With r2SCAN+U and HSE06, we obtain for Sr₆Mn₅O₁₅ (R32) a low-frequency dielectric constant of 16.7.
With DFT (r2SCAN), we obtain for ordered Mg₀.₅Hg₀.₅S (P3m1) a low-frequency dielectric constant of 11.4.
With r2SCAN and r2SCAN+rVV10, we obtain for aluminium arsenite (R3̄) a low-frequency dielectric constant of 7.0.
Calculations on Mg₂Zr₅O₁₂ (P1̄) with DFT (r2SCAN) yield a low-frequency dielectric constant of 24.2.